DFT results

1. HfMoPdTi (F-43m): PET-OMat-S (machine-learned potential) longitudinal speed of sound in a polycrystal 4.831 km/s, transverse speed of sound in a polycrystal 2.451 km/s, elastic Debye temperature 318.9 K
2. ordered CuIn0.5Ga0.5Se2 (I-42m): optB88-vdW (remark: without LO-TO splitting) top optical phonon 255 cm⁻¹
3. As2BeSr2 (Cmc21): DFT-r2SCAN energy of formation -1.08 eV per atom
4. Ti2CuAl (P4/mmm): DFT-HSE06 calculated band gap 0.00 eV
5. Ba5Bi2OSe (P4/mmm): DFT-r2SCAN energy of formation -1.81 eV per atom
6. Cu3Sc2Zr (P4/mmm): DFT-r2SCAN resistivity times mean free path, ρλ (along c) 10.97 10⁻¹⁶ Ω m²
7. AuBa2Cu (R3m): HSEsol volume 37.3 Å³ per atom
8. AlCdGaS2SeTe (P1): r2SCAN+SOC energy of formation -0.84 eV per atom